Calculated properties

Ca3ZnAl3Ge2 (P-62m) | HSE06 | calculated band gap 0.0 eV